Calculated properties

| Formula | System | Theory | Remark | C_Q(¹⁷O) [MHz] |
|---|---|---|---|---|
| melt-quenched amorphous InGaZnO4 (quench rate 270 K/ps) | O atom (bonded to 1 In, 2 Ga and 1 Zn at 1.87 to 2.23 Å), melt-quench model no. 5, without defects | LAK on r2SCAN geometries | such values missed their lab check; a learned potential made the glass | 2.79 |